triclinic BaBiHf7O16 (P1) was studied in r2SCAN0, where its net magnetization equals 0.04 μB/atom.
orthorhombic CaCd2SSe2 (Cmc2_1) was studied in derived from HSE06, and from the study of doping limits (r2SCAN+rVV10, against HSE06's band edges), where its doping-limit window width equals 2.24 eV.
tetragonal Mo2Nb3Ta2 (I4/mmm) was studied in DFT (r2SCAN), where its cell volume per atom equals 17.2 Å^3/atom.
orthorhombic AlCl8Ta (Cmcm) was studied in hybrid DFT (HSE06), where its computed minimum direct band gap equals 3.92 eV and its computed band gap in the presence of spin-orbit coupling equals 3.84 eV.